At the HSE level, Au₆SrGe in R3̄m shows a N(E) within ~0.2 eV of EF of 0.281 states/eV per atom. According to GGA-PBEsol, the point defect Co_Ga in hexagonal GaInO₃ in P6₃/mmc (sublattice concentration 1/8) has a ΔE_sub of 3.5 eV. According to r²SCAN, FeY₂C₂ in C2/m (remark: doubtful) has a B0 of 104 GPa. At the r²SCAN level, Zr₃Sc₂CaN₆ in P1̄ shows a unit cell dimension a of 3.243 Å, a lattice constant b of 6.531 Å and a unit-cell edge length c of 7.274 Å.